{"formula": "CuCd2AlSe2S2", "sg": "Cm", "xc": "r2SCAN+rVV10", "lattice thermal conductivity along a at 300 K by the Boltzmann equation in r2SCAN [W/(m K)]": 1.42, "lattice thermal conductivity along b at 300 K by the Boltzmann equation in r2SCAN [W/(m K)]": 3.65, "lattice thermal conductivity along c at 300 K by the Boltzmann equation in r2SCAN [W/(m K)]": 1.19, "free path beyond which half of the heat is carried at 300 K by the Boltzmann equation in r2SCAN [nm]": 19.8, "mean lattice thermal conductivity with one isotope of each element at 300 K by the Boltzmann equation in r2SCAN [W/(m K)]": 2.24, "share of the heat-carrying phonons' scattering that is by four-phonon collisions at 300 K by the Boltzmann equation in r2SCAN [%]": 26.1}
{"formula": "trigonal BaTa2O6", "sg": "P-31m", "xc": "DFT (r2SCAN)", "lattice thermal conductivity along a at 300 K by the Boltzmann equation in r2SCAN [W/(m K)]": 3.78, "lattice thermal conductivity along b at 300 K by the Boltzmann equation in r2SCAN [W/(m K)]": 3.78, "lattice thermal conductivity along c at 300 K by the Boltzmann equation in r2SCAN [W/(m K)]": 1.81, "free path beyond which half of the heat is carried at 300 K by the Boltzmann equation in r2SCAN [nm]": 12.0, "mean lattice thermal conductivity with one isotope of each element at 300 K by the Boltzmann equation in r2SCAN [W/(m K)]": 3.13, "share of the heat-carrying phonons' scattering that is by four-phonon collisions at 300 K by the Boltzmann equation in r2SCAN [%]": 16.8}
{"formula": "monoclinic ordered Hg0.5Cd0.5O", "sg": "C2/m", "xc": "r2SCAN+rVV10", "lattice thermal conductivity along a at 300 K by the Boltzmann equation in r2SCAN [W/(m K)]": 7.26, "lattice thermal conductivity along b at 300 K by the Boltzmann equation in r2SCAN [W/(m K)]": 8.64, "lattice thermal conductivity along c at 300 K by the Boltzmann equation in r2SCAN [W/(m K)]": 10.91, "free path beyond which half of the heat is carried at 300 K by the Boltzmann equation in r2SCAN [nm]": 29.3, "mean lattice thermal conductivity with one isotope of each element at 300 K by the Boltzmann equation in r2SCAN [W/(m K)]": 9.04, "share of the heat-carrying phonons' scattering that is by four-phonon collisions at 300 K by the Boltzmann equation in r2SCAN [%]": 8.1}
{"formula": "tetragonal SrTiN2", "sg": "P4/nmm", "xc": "DFT (r2SCAN)", "lattice thermal conductivity along a at 300 K by the Boltzmann equation in r2SCAN [W/(m K)]": 11.33, "lattice thermal conductivity along b at 300 K by the Boltzmann equation in r2SCAN [W/(m K)]": 11.33, "lattice thermal conductivity along c at 300 K by the Boltzmann equation in r2SCAN [W/(m K)]": 9.65, "free path beyond which half of the heat is carried at 300 K by the Boltzmann equation in r2SCAN [nm]": 27.9, "mean lattice thermal conductivity with one isotope of each element at 300 K by the Boltzmann equation in r2SCAN [W/(m K)]": 10.85, "share of the heat-carrying phonons' scattering that is by four-phonon collisions at 300 K by the Boltzmann equation in r2SCAN [%]": 6.3}
{"formula": "CsTmHgS3", "sg": "Cmcm", "xc": "r2SCAN+rVV10", "lattice thermal conductivity along a at 300 K by the Boltzmann equation in r2SCAN [W/(m K)]": 2.02, "lattice thermal conductivity along b at 300 K by the Boltzmann equation in r2SCAN [W/(m K)]": 0.59, "lattice thermal conductivity along c at 300 K by the Boltzmann equation in r2SCAN [W/(m K)]": 1.31, "free path beyond which half of the heat is carried at 300 K by the Boltzmann equation in r2SCAN [nm]": 9.1, "mean lattice thermal conductivity with one isotope of each element at 300 K by the Boltzmann equation in r2SCAN [W/(m K)]": 1.31, "share of the heat-carrying phonons' scattering that is by four-phonon collisions at 300 K by the Boltzmann equation in r2SCAN [%]": 19.2}
{"formula": "orthorhombic Cd2ZnS3", "sg": "Imm2", "xc": "DFT (r2SCAN)", "lattice thermal conductivity along a at 300 K by the Boltzmann equation in r2SCAN [W/(m K)]": 11.01, "lattice thermal conductivity along b at 300 K by the Boltzmann equation in r2SCAN [W/(m K)]": 9.23, "lattice thermal conductivity along c at 300 K by the Boltzmann equation in r2SCAN [W/(m K)]": 10.10, "free path beyond which half of the heat is carried at 300 K by the Boltzmann equation in r2SCAN [nm]": 154.5, "mean lattice thermal conductivity with one isotope of each element at 300 K by the Boltzmann equation in r2SCAN [W/(m K)]": 10.56, "share of the heat-carrying phonons' scattering that is by four-phonon collisions at 300 K by the Boltzmann equation in r2SCAN [%]": 24.1}
{"formula": "SrBi2Se4", "sg": "R-3m", "xc": "r2SCAN+rVV10", "lattice thermal conductivity along a at 300 K by the Boltzmann equation in r2SCAN [W/(m K)]": 2.85, "lattice thermal conductivity along b at 300 K by the Boltzmann equation in r2SCAN [W/(m K)]": 2.85, "lattice thermal conductivity along c at 300 K by the Boltzmann equation in r2SCAN [W/(m K)]": 0.84, "free path beyond which half of the heat is carried at 300 K by the Boltzmann equation in r2SCAN [nm]": 25.0, "mean lattice thermal conductivity with one isotope of each element at 300 K by the Boltzmann equation in r2SCAN [W/(m K)]": 2.19, "share of the heat-carrying phonons' scattering that is by four-phonon collisions at 300 K by the Boltzmann equation in r2SCAN [%]": 8.4}
{"formula": "chalcopyrite MgSiAs2", "sg": "I-42d", "xc": "r2SCAN+rVV10", "lattice thermal conductivity along a at 300 K by the Boltzmann equation in r2SCAN [W/(m K)]": 19.60, "lattice thermal conductivity along b at 300 K by the Boltzmann equation in r2SCAN [W/(m K)]": 19.60, "lattice thermal conductivity along c at 300 K by the Boltzmann equation in r2SCAN [W/(m K)]": 19.88, "free path beyond which half of the heat is carried at 300 K by the Boltzmann equation in r2SCAN [nm]": 215.0, "mean lattice thermal conductivity with one isotope of each element at 300 K by the Boltzmann equation in r2SCAN [W/(m K)]": 19.91, "share of the heat-carrying phonons' scattering that is by four-phonon collisions at 300 K by the Boltzmann equation in r2SCAN [%]": 11.0}
{"formula": "CuMn4GaS8", "sg": "F-43m", "xc": "DFT (r2SCAN)", "remark": "without scattering by electrons or spins; metallic, and in good metals electrons carry most of the heat; the lattice part leaves out scattering by electrons, so may be too high", "lattice thermal conductivity along a at 300 K by the Boltzmann equation in r2SCAN [W/(m K)]": 6.01, "lattice thermal conductivity along b at 300 K by the Boltzmann equation in r2SCAN [W/(m K)]": 6.01, "lattice thermal conductivity along c at 300 K by the Boltzmann equation in r2SCAN [W/(m K)]": 6.01, "mean lattice thermal conductivity with one isotope of each element at 300 K by the Boltzmann equation in r2SCAN [W/(m K)]": 6.04, "lattice thermal conductivity in its best direction at 300 K by the Boltzmann equation in r2SCAN [W/(m K)]": 6.01}
{"formula": "orthorhombic ordered Mg0.5Hg0.5Se", "sg": "Pmn21", "xc": "DFT (r2SCAN)", "lattice thermal conductivity along a at 300 K by the Boltzmann equation in r2SCAN [W/(m K)]": 1.17, "lattice thermal conductivity along b at 300 K by the Boltzmann equation in r2SCAN [W/(m K)]": 0.50, "lattice thermal conductivity along c at 300 K by the Boltzmann equation in r2SCAN [W/(m K)]": 0.81, "free path beyond which half of the heat is carried at 300 K by the Boltzmann equation in r2SCAN [nm]": 8.5, "mean lattice thermal conductivity with one isotope of each element at 300 K by the Boltzmann equation in r2SCAN [W/(m K)]": 0.84, "share of the heat-carrying phonons' scattering that is by four-phonon collisions at 300 K by the Boltzmann equation in r2SCAN [%]": 36.2}
{"formula": "trigonal Ca9Sn3O2", "sg": "P-3m1", "xc": "DFT (r2SCAN)", "lattice thermal conductivity along a at 300 K by the Boltzmann equation in r2SCAN [W/(m K)]": 4.35, "lattice thermal conductivity along b at 300 K by the Boltzmann equation in r2SCAN [W/(m K)]": 4.35, "lattice thermal conductivity along c at 300 K by the Boltzmann equation in r2SCAN [W/(m K)]": 4.00, "free path beyond which half of the heat is carried at 300 K by the Boltzmann equation in r2SCAN [nm]": 14.0, "mean lattice thermal conductivity with one isotope of each element at 300 K by the Boltzmann equation in r2SCAN [W/(m K)]": 4.30, "share of the heat-carrying phonons' scattering that is by four-phonon collisions at 300 K by the Boltzmann equation in r2SCAN [%]": 12.3}
{"formula": "Cd2Sn2SbP3", "sg": "C2", "xc": "DFT (r2SCAN)", "lattice thermal conductivity along a at 300 K by the Boltzmann equation in r2SCAN [W/(m K)]": 8.78, "lattice thermal conductivity along b at 300 K by the Boltzmann equation in r2SCAN [W/(m K)]": 7.84, "lattice thermal conductivity along c at 300 K by the Boltzmann equation in r2SCAN [W/(m K)]": 9.46, "free path beyond which half of the heat is carried at 300 K by the Boltzmann equation in r2SCAN [nm]": 265.6, "mean lattice thermal conductivity with one isotope of each element at 300 K by the Boltzmann equation in r2SCAN [W/(m K)]": 9.01, "share of the heat-carrying phonons' scattering that is by four-phonon collisions at 300 K by the Boltzmann equation in r2SCAN [%]": 15.0}
{"formula": "monoclinic ZrS3", "sg": "P21/m", "xc": "r2SCAN+rVV10", "lattice thermal conductivity along a at 300 K by the Boltzmann equation in r2SCAN [W/(m K)]": 11.63, "lattice thermal conductivity along b at 300 K by the Boltzmann equation in r2SCAN [W/(m K)]": 23.22, "lattice thermal conductivity along c at 300 K by the Boltzmann equation in r2SCAN [W/(m K)]": 1.94, "free path beyond which half of the heat is carried at 300 K by the Boltzmann equation in r2SCAN [nm]": 66.6, "mean lattice thermal conductivity with one isotope of each element at 300 K by the Boltzmann equation in r2SCAN [W/(m K)]": 12.42, "share of the heat-carrying phonons' scattering that is by four-phonon collisions at 300 K by the Boltzmann equation in r2SCAN [%]": 9.0}
{"formula": "Cd3Zr2O7", "sg": "Cmc21", "xc": "DFT (r2SCAN)", "lattice thermal conductivity along a at 300 K by the Boltzmann equation in r2SCAN [W/(m K)]": 1.90, "lattice thermal conductivity along b at 300 K by the Boltzmann equation in r2SCAN [W/(m K)]": 2.12, "lattice thermal conductivity along c at 300 K by the Boltzmann equation in r2SCAN [W/(m K)]": 2.27, "free path beyond which half of the heat is carried at 300 K by the Boltzmann equation in r2SCAN [nm]": 9.4, "mean lattice thermal conductivity with one isotope of each element at 300 K by the Boltzmann equation in r2SCAN [W/(m K)]": 2.10, "share of the heat-carrying phonons' scattering that is by four-phonon collisions at 300 K by the Boltzmann equation in r2SCAN [%]": 28.8}
{"formula": "Ge", "xc": "DFT (r2SCAN)", "lattice thermal conductivity along a at 300 K by the Boltzmann equation in r2SCAN [W/(m K)]": 62.39, "lattice thermal conductivity along b at 300 K by the Boltzmann equation in r2SCAN [W/(m K)]": 62.39, "lattice thermal conductivity along c at 300 K by the Boltzmann equation in r2SCAN [W/(m K)]": 62.39, "free path beyond which half of the heat is carried at 300 K by the Boltzmann equation in r2SCAN [nm]": 355.3, "mean lattice thermal conductivity with one isotope of each element at 300 K by the Boltzmann equation in r2SCAN [W/(m K)]": 70.80, "share of the heat-carrying phonons' scattering that is by four-phonon collisions at 300 K by the Boltzmann equation in r2SCAN [%]": 8.2, "expt.": "thermal conductivity 0.586 W/(cm K) (cubic, 300 K), thermal conductivity 59 W/(m K) (300 K)"}
{"formula": "trigonal AgSbTeO6", "sg": "P-31c", "xc": "DFT (r2SCAN)", "lattice thermal conductivity along a at 300 K by the Boltzmann equation in r2SCAN [W/(m K)]": 5.67, "lattice thermal conductivity along b at 300 K by the Boltzmann equation in r2SCAN [W/(m K)]": 5.67, "lattice thermal conductivity along c at 300 K by the Boltzmann equation in r2SCAN [W/(m K)]": 1.11, "free path beyond which half of the heat is carried at 300 K by the Boltzmann equation in r2SCAN [nm]": 7.8, "mean lattice thermal conductivity with one isotope of each element at 300 K by the Boltzmann equation in r2SCAN [W/(m K)]": 4.20, "share of the heat-carrying phonons' scattering that is by four-phonon collisions at 300 K by the Boltzmann equation in r2SCAN [%]": 17.8}